Calculated properties

- rhombohedral IrAg [R-3m, no. 166]: DFT (PBEsol) total magnetic moment per atom 0.00 μB per atom
- monoclinic CuBiV2O7 [C2, no. 5]: PET-OMAD-S (machine-learned potential) polycrystalline shear modulus in the Voigt-Reuss-Hill approximation 25.73 GPa, Young's modulus (Voigt–Reuss–Hill average) 67.46 GPa
- tetragonal ScGaN2 [P4/mmm, no. 123], same cell size and shape as ScInN2: DFT (PBEsol) lowest zone-center optical phonon frequency (negative if imaginary) -163.9 cm^-1
- trigonal NaAgCl2 [P-3m1, no. 164], biaxial ε∥ = -1.5%, (0001) plane: DFT (PBEsol) strain perpendicular to the (0001) plane 1.992 %